crystal, space group, theory, rigidity modulus [GPa], Young modulus [GPa]
Y2HfS5, C2/c, r2SCAN meta-GGA, 27, 71